When GeTiO₄ (F-43m) is calculated with HSE06, the computed band gap is 5.98 eV.
We ran PBE on ScInAlN₃ (scandium indium aluminum nitride) (Imm2) (under uniaxial strain of -1.5% in the [001] direction, other dimensions fixed) and found that its computed band gap is 1.95 eV.
When ordered Sn₀.₂Ge₀.₈Se₀.₂Te₀.₈ (Cm) ((010)-plane biaxial strain: +2%) is calculated with HSE06@PBE, the computed band gap is 0.61 eV.
When Pb₂SnTiO₆ (lead tin titanium oxide) (P4/mmm) is calculated with HSEsol, the computed band gap is 3.30 eV.